Computed values

the surface reaction NH3(ads) → NH2(ads) + H(ads) on Cp-covered Rh(111) (1.3 Cp nm⁻²) (A = 1.57 nm²) was studied in harmonic transition-state theory on rev-vdW-DF2 (remark: this method missed its lab check on clean surfaces' barriers), where its log10(k_1/s⁻¹), forward step, T = 200 °C equals 1.2, its log10(k_1/s⁻¹), forward step, T = 300 °C equals 3.2, its log10(k_1/s⁻¹), forward step, T = 400 °C equals 4.7, its lg(k_rev/s⁻¹) at 300 °C, site-normalised, unit coverages equals 3.6 and its decadic logarithm of the reactive sticking coefficient at 300 °C in the absence of blocking by the layer equals -4.2. the reaction NbCp(CO)* → Nb(Cp)* + CO* on Si-terminated NbSi2(10-12) was studied in harmonic transition-state theory on rev-vdW-DF2 (remark: this method missed its lab check on barriers; the surface itself rearranges; no saddle, as the path falls straight to the products), where its log10(k_1/s⁻¹), forward step, T = 200 °C equals 10.2, its log10(k_1/s⁻¹), forward step, T = 300 °C equals 10.8 and its log10(k_1/s⁻¹), forward step, T = 400 °C equals 11.3. the reaction Ru(CH2C(CH)CH2)(cymene)* → Ru(cymene)* + CH2C(CH)CH2* on Ru(0001) (cymene: p-cymene) was studied in harmonic transition-state theory on optB88-vdW//rev-vdW-DF2 (remark: the same calculation in rev-vdW-DF2 missed its lab check on barriers), where its log10(k_1/s⁻¹), forward step, T = 200 °C equals 8.9, its log10(k_1/s⁻¹), forward step, T = 300 °C equals 9.6, its log10(k_1/s⁻¹), forward step, T = 400 °C equals 10.1 and its lg(k_rev/s⁻¹) at 300 °C, site-normalised, unit coverages equals 10.1. Ta(NH3)Br(ads) → Ta(NH2)Br(ads) + H(ads) on ε-TaN(10-11) (N termination) was studied in harmonic transition-state theory on RPBE//rev-vdW-DF2, where its log10(k_1/s⁻¹), forward step, T = 200 °C equals 6.4, its log10(k_1/s⁻¹), forward step, T = 300 °C equals 7.3, its log10(k_1/s⁻¹), forward step, T = 400 °C equals 8.0 and its lg(k_rev/s⁻¹) at 300 °C, site-normalised, unit coverages equals -4.7. the reaction Cu(iPr-amd)* + O* → Cu* + CH3CH(CH3)NC(CH3)(O)NCH(CH3)CH3* on Cu(111) (iPr-amd: N,N'-diisopropylacetamidinate) was studied in harmonic transition-state theory on RPBE//rev-vdW-DF2, where its log10(k_f/s⁻¹) at 200 °C, per site at unit coverages equals -11.6, its log10(k_f/s⁻¹) at 300 °C, per site at unit coverages equals -7.4, its log10(k_f/s⁻¹) at 400 °C, per site at unit coverages equals -4.6 and its lg(k_rev/s⁻¹) at 300 °C, site-normalised, unit coverages equals 10.4. Within harmonic transition-state theory on optB88-vdW//rev-vdW-DF2, the reaction Ti(Cp)* → Ti* + (Cp)* on N/Ti-terminated TiN(100) (remark: the same calculation in rev-vdW-DF2 missed its lab check on barriers; the saddle has no imaginary mode on a rigid slab) is found to have a log10(k_1/s⁻¹), forward step, T = 200 °C of -4.6, a log10(k_1/s⁻¹), forward step, T = 300 °C of -1.6, a log10(k_1/s⁻¹), forward step, T = 400 °C of 0.5 and a lg(k_rev/s⁻¹) at 300 °C, site-normalised, unit coverages of 12.5. Within harmonic transition-state theory on optB88-vdW//rev-vdW-DF2, Mo(CH2CHCH2)2* dissociation to Mo(CH2CHCH2)(CH2CHCH)* + H* at the (110) surface of molybdenum (remark: the same calculation in rev-vdW-DF2 missed its lab check on barriers) is found to have a log10(k_1/s⁻¹), forward step, T = 200 °C of 7.6, a log10(k_1/s⁻¹), forward step, T = 300 °C of 8.7, a log10(k_1/s⁻¹), forward step, T = 400 °C of 9.4 and a lg(k_rev/s⁻¹) at 300 °C, site-normalised, unit coverages of 7.0. the reaction NiCl2* → NiCl* + Cl* on Al/Ni-terminated NiAl(110) was studied in harmonic transition-state theory on RPBE//rev-vdW-DF2, where its log10(k_1/s⁻¹), forward step, T = 200 °C equals 8.3, its log10(k_1/s⁻¹), forward step, T = 300 °C equals 9.0, its log10(k_1/s⁻¹), forward step, T = 400 °C equals 9.5, its lg(k_rev/s⁻¹) at 300 °C, site-normalised, unit coverages equals 11.2 and its log10 γ at 300 °C, γ = reaction probability per gas-surface collision equals 0.0. CHC* dissociation into CH* and C* on the Si-terminated PtSi(011) surface (lattice parameters b < a < c) was studied in harmonic transition-state theory on RPBE//rev-vdW-DF2 (remark: the surface itself rearranges; only an estimate, as no saddle converged), where its log10(k_1/s⁻¹), forward step, T = 200 °C equals -19.0, its log10(k_1/s⁻¹), forward step, T = 300 °C equals -13.7, its log10(k_1/s⁻¹), forward step, T = 400 °C equals -10.0 and its lg(k_rev/s⁻¹) at 300 °C, site-normalised, unit coverages equals 6.4. CH3NCH2* → CH3NCH* + H* on the Si-terminated NiSi2(111) surface was studied in harmonic transition-state theory on r2SCAN+rVV10//rev-vdW-DF2 (remark: the same calculation in rev-vdW-DF2 missed its lab check on barriers), where its log10(k_1/s⁻¹), forward step, T = 200 °C equals 4.6, its log10(k_1/s⁻¹), forward step, T = 300 °C equals 6.1, its log10(k_1/s⁻¹), forward step, T = 400 °C equals 7.1, its lg(k_rev/s⁻¹) at 300 °C, site-normalised, unit coverages equals 7.4 and its log10 γ at 300 °C, γ = reaction probability per gas-surface collision equals 0.0. Within harmonic transition-state theory on rev-vdW-DF2, the reaction Al(CH3CH(CH2)CH3)* → Al* + CH3CH(CH2)CH3* on Al-terminated θ-CuAl2(001) (remark: this method missed its lab check on barriers; the saddle has no imaginary mode on a rigid slab) is found to have a log10(k_1/s⁻¹), forward step, T = 200 °C of 8.5, a log10(k_1/s⁻¹), forward step, T = 300 °C of 9.2, a log10(k_1/s⁻¹), forward step, T = 400 °C of 9.6 and a lg(k_rev/s⁻¹) at 300 °C, site-normalised, unit coverages of 7.8. Within harmonic transition-state theory on rev-vdW-DF2, the dissociation of adsorbed CH3N(CH2)CH3 into adsorbed CH3N(CH)CH3 and H on the Al/Rh-terminated RhAl(110) surface (remark: this method missed its lab check on barriers) is found to have a log10(k_1/s⁻¹), forward step, T = 200 °C of 7.1, a log10(k_1/s⁻¹), forward step, T = 300 °C of 8.1, a log10(k_1/s⁻¹), forward step, T = 400 °C of 8.8 and a lg(k_rev/s⁻¹) at 300 °C, site-normalised, unit coverages of 6.7.